First-principles data

Formula  Space group  Case  Method  Remark  Result  measured
ZnSnPbSe3  I4mm  at 2 GPa  r2SCAN+rVV10  doubtful: the average over energy may be far from the value at the Fermi level itself, and can even change the other way  average DOS within approximately ±0.2 eV of the Fermi level 0.100 states/eV per atom  -
Ga6CoLa  P4/mmm  -  HSE03  -  lowest ω_opt(Γ) (< 0 if imaginary) 70.86 1/cm  -
TiV2N  P4/nmm  -  OFR2  -  average DOS within approximately ±0.2 eV of the Fermi level 0.742 states/eV per atom  -
Ag7Cr  I4/mmm  -  GGA-PBEsol  not the ground state; doubtful  average DOS within approximately ±0.4 eV of the Fermi level 0.372 states/eV per atom  -
chalcopyrite cadmium tin diarsenide  I-42d  -  mBEEF  -  enthalpy of formation -0.19 eV per atom  formation enthalpy = -60.7 kJ/mol
Mo3Ta4  I4/mmm  +2% uniaxial strain along [100], other dimensions held  GGA-PBEsol  -  average DOS within approximately ±0.2 eV of the Fermi level 0.819 states/eV per atom; E_strain 6.705 meV per atom; uniaxial stress (+ tensile, − compressive) 6.846 GPa  -
In2Rh  Pnma  -  r²SCAN  -  average DOS within approximately ±0.4 eV of the Fermi level 0.355 states/eV per atom; E − E(Fm-3m) -2.07 meV per atom  -
K2CdCl4  C2/m  -  GGA-PBEsol  -  electron effective mass m* 0.42 m₀  -